Computed values

- substrate-free HfO₂ film with a thickness of 3 cation layers, cut parallel to the (001) plane of the polar Pca21 crystal, polar axis along c, 2 H₂O adsorbed on each surface and 1 H⁺ transferred from the positive to the negative surface per 26 Å² cell: r²SCAN+rVV10 (remark: not checked against measurements; sensitive to the arrangement of H; the k-mesh can miss a band edge) bulk-based EA of the positively polarized surface 1.13 eV, bulk-referenced electron affinity (negative polarization face) 0.64 eV
- substrate-free Hf₀.₅Zr₀.₅O₂ film with a thickness of 8 cation layers, cut parallel to the (011) plane of the polar Pca21 crystal, polar axis c, Hf and Zr in alternate planes, at +1.5% biaxial strain, with 1 × (OH⁻ added on the positive face and H⁺ added on the negative face) per 39 Å² cell: r²SCAN+rVV10 (remark: not checked against measurements; sensitive to the arrangement of H; the k-mesh can miss a band edge) bulk-based EA of the positively polarized surface 2.84 eV, bulk-referenced electron affinity (negative polarization face) 1.39 eV
- substrate-free ZrO₂ film with a thickness of 10 cation layers, cut parallel to the (110) plane of the polar Pca21 crystal, polar axis along c, clean surfaces: one-shot HSE06 on r²SCAN+rVV10 orbitals and geometries (remark: not checked against measurements; the k-mesh can miss a band edge) electron affinity E_vac − EC (bulk EC, avg. of both faces) 1.25 eV